Computed values

| Crystal | Case | Method | Remark | Optical permittivity along a | Optical permittivity along b | Optical permittivity along c |
|---|---|---|---|---|---|---|
| rock-salt CaO with 2 Mg for Ca in 16 formula units | one quasi-random cell, stress-free, space group Fmmm, pseudocubic axes a ≤ b ≤ c | PBEsol on r²SCAN+rVV10 geometries | this method missed its lab check | 3.82 | 3.82 | 3.82 |
| perovskite BaZrO3 with 1 La and 1 K for Ba per 8 formula units | stress-free P-4m2 structure, most stable ordering found, pseudocubic frame with a ≤ b ≤ c | DFT-PBEsol | the same calculation in PBEsol on the r2SCAN+rVV10 structure missed its lab check | 4.91 | 4.91 | 4.98 |
| perovskite SrZrO3 with 1 Zr substituting for Sr and 1 Sr vacancy per 8 formula units | energetically lowest arrangement found, zero-stress geometry, Pmm2, pseudocubic a ≤ b ≤ c (a shortest, c longest) | DFT-PBEsol | the same calculation in PBEsol on the r2SCAN+rVV10 structure missed its lab check | 4.74 | 4.63 | 4.66 |